DFT results

| Crystal | Symmetry | Case | Theory | Remark | Result |
|---|---|---|---|---|---|
| ordered Cd0.5Zn0.5S0.75Se0.25 | Amm2 | neutral V_{Se} center, 32-atom simulation cell, with respect to the elemental phases | r²SCAN | - | formation enthalpy 2.76 eV |
| CsCr5S8 | C2/m | - | HSE06 | not the ground state | computed largest gap near E_F 1.654 eV; computed HOMO-LUMO gap 1.654 eV; maximum atom-resolved spin moment 3.100 μ_B |